PCl3 adsorbed on bare α-Al2O3(0001), coverage 0.73 per nm², intact
functional: r2SCAN+rVV10
remark: at best metastable, as a reacted form is lower in r2SCAN+rVV10
shortest adsorbate–surface P–Al distance: 2.50 Å
largest adsorption-induced change in P-Cl bond length: -0.041 Å

PCH3/θ-CuAl2(001) (Al-terminated)
functional: rev-vdW-DF2
shortest P-Al distance (adsorbate P, surface Al): 2.38 Å
intra-adsorbate C–H bond length: 1.10 Å
intra-adsorbate C–P bond length: 1.86 Å